r2SCAN run on GeS4Sc6 (#63), (130) slab (remark: on (130), next to Sc) finished: r²SCAN barrier height ΔE‡ for dissociating adsorbed H2 = 0.06 eV, r2SCAN energy of H2 fragments coadsorbed on neighboring sites = -1.07 eV, transition-state energy E_TS for dissociative adsorption of H2 (r²SCAN) = -0.15 eV
r2SCAN run on Ca3NiSn3 (C2/m), (20-1) surface (remark: on (20−1), next to Ca and Ni) finished: r²SCAN barrier height ΔE‡ for dissociating adsorbed H2 = 0.22 eV, ΔE‡_diss from H2(g) (r²SCAN) = 0.13 eV, r2SCAN energy of H2 fragments coadsorbed on neighboring sites = -0.10 eV, transition-state energy E_TS for dissociative adsorption of H2 (r²SCAN) = 0.13 eV
r2SCAN run on Ruddlesden–Popper O7Sr3Ti2 (#139), (001) slab (remark: on (001), next to O and Sr) finished: r²SCAN barrier height ΔE‡ for dissociating adsorbed H2 = 0.30 eV, r2SCAN energy of H2 fragments coadsorbed on neighboring sites = 0.19 eV, transition-state energy E_TS for dissociative adsorption of H2 (r²SCAN) = 0.22 eV
r2SCAN run on AsCuHfSi (#129), (112) slab (remark: on (112), next to Hf) finished: r²SCAN barrier height ΔE‡ for dissociating adsorbed H2 = 0.17 eV, transition-state energy E_TS for dissociative adsorption of H2 (r²SCAN) = -0.16 eV
r2SCAN run on manganese aluminum germanide (Mn6AlGe) (#123), (112) slab (remark: on (112), next to Mn) finished: r²SCAN barrier height ΔE‡ for dissociating adsorbed H2 = 0.04 eV, r2SCAN energy of H2 fragments coadsorbed on neighboring sites = -1.30 eV, transition-state energy E_TS for dissociative adsorption of H2 (r²SCAN) = -0.03 eV
r2SCAN run on Y4ZrN5 (I4/mmm), (001) surface (remark: on the second side of (001), next to N and Y) finished: r²SCAN barrier height ΔE‡ for dissociating adsorbed H2 = 0.37 eV, ΔE‡_diss from H2(g) (r²SCAN) = 0.3 eV, r2SCAN energy of H2 fragments coadsorbed on neighboring sites = -0.04 eV, transition-state energy E_TS for dissociative adsorption of H2 (r²SCAN) = 0.30 eV
r2SCAN run on lithium nickel hydride (Li2Ni2H5) (#123), (001) slab (remark: on the NiH2 side of (001), next to Ni) finished: r²SCAN barrier height ΔE‡ for dissociating adsorbed H2 = 0.68 eV, ΔE‡_diss from H2(g) (r²SCAN) = 0.285 eV, r2SCAN energy of H2 fragments coadsorbed on neighboring sites = -0.01 eV, transition-state energy E_TS for dissociative adsorption of H2 (r²SCAN) = 0.29 eV
r2SCAN run on NO2Zr5 (#15), (311) slab (remark: on (311), next to Zr) finished: r²SCAN barrier height ΔE‡ for dissociating adsorbed H2 = 0.05 eV, r2SCAN energy of H2 fragments coadsorbed on neighboring sites = -2.16 eV, transition-state energy E_TS for dissociative adsorption of H2 (r²SCAN) = -0.43 eV